First-principles data

Within HSE, WMoRhPt (Pmmm) is found to have a lowest optical phonon frequency at Γ (imaginary shown as negative) of 107.5 cm⁻¹.
KBiF4 (P4/mmm) was studied in GGA-PBEsol, where its arithmetic mean of the Voigt and Reuss shear moduli equals 28.41 GPa, its polycrystalline Young's modulus (Hill) equals 73.70 GPa, its elastic stiffness c11 equals 124.2 GPa, its elastic stiffness c12 equals 48.00 GPa and its elastic stiffness c13 equals 33.19 GPa.
Within r²SCAN, LiScC (F-43m) (+2% uniaxial strain along [111], other dimensions held) is found to have a nearest-neighbor distance averaged over all atoms of 2.307 Å, a distance from lithium to the closest atom in its first coordination shell of 2.305 Å and a first-shell Li bond distance (max.) of 2.358 Å.
Within r²SCAN, Rb2Cd2H4ClF (I4/mmm) is found to have a N(E) within ~0.2 eV of E_F of 0.055 states/eV per atom.
Within GGA-PBEsol, GeSi3 (P-4m2) is found to have a lowest optical phonon frequency at Γ (imaginary shown as negative) of 116.0 cm⁻¹, a Tr(κ_L)/3 at room temperature of 72.24 W/m-K, a lattice thermal conductivity perpendicular to the c axis at room temperature of 75.98 W/m-K and an average lattice thermal conductivity of the isotopically pure crystal at room temperature of 79.53 W/m-K. Experimentally, Si0.75Ge0.25 (alloy, amorphous) has a thermal conductivity of 0.76 W/(m K) (298 K, sputtered film, out-of-plane) and a thermal conductivity of 0.76 W/(m K) (film, differential 3-omega).
Within GGA-PBEsol, Cd2Zn4SeS5 (P1) (uniaxially strained by +1% along [001]) is found to have an atomic volume of 21.5 Å³/atom.
Nb2WAu2 (I4/mmm) was studied in GGA-PBEsol, where its N(E) within ~0.2 eV of E_F equals 0.551 states/eV per atom, its arithmetic mean of the Voigt and Reuss shear moduli equals 79.43 GPa, its polycrystalline Young's modulus (Hill) equals 212.9 GPa, its elastic stiffness c11 equals 306.6 GPa, its elastic stiffness c12 equals 199.0 GPa and its elastic stiffness c13 equals 168.9 GPa.
Cu3Au-type PtNi3 was studied in PBEsol+SOC, where its calculated energy gap equals 0.00 eV.
Sr2Au (I4/mcm) was studied in r²SCAN, where its room-temperature resistivity equals 29.2 μΩ·cm.
Mg2AuGaSe4 (I-42m) (under 4 GPa) was studied in HSE (remark: without LO-TO splitting), where its highest phonon wavenumber at q = 0 (without LO–TO splitting) equals 315 cm⁻¹.
Within GGA-PBEsol, TiTaRuAl3 (Amm2) is found to have an atomic volume of 15.1 Å³/atom.
rock-salt SnTe (Fm-3m) (-2.25% uniaxial strain along [001]) was studied in PET-MAD-S 1.6 (machine-learned potential), where its lowest optical phonon frequency at Γ (imaginary shown as negative) equals 15.37 cm⁻¹.